Computed values

Q: What does r²SCAN give for a Ni_{Ti} center in cubic TiN (No. 225)?
A: The net Bader charge of nickel is 1.07 e, the μ(Ni) is 1.45 μ_B, the relaxation volume is -0.6 Å³ and the shortest Ni-N interatomic distance is 2.13 Å.

Task: estimate the r2SCAN (VASP) result for Ni in an interstitial site at the intrinsic (111) stacking fault in cubic Ge (No. 227) (charge 0).
Answer: Bader charge of Ni at the lowest-energy site in the fault -0.1 e, d_min(Ni–Ge) at the minimum-energy site in the fault 2.402 Å, nickel Bader net charge away from the fault (bulk-like site) -0.1 e, smallest nickel–germanium separation well away from the fault 2.405 Å and V_rel (far from the fault) 7.3 Å³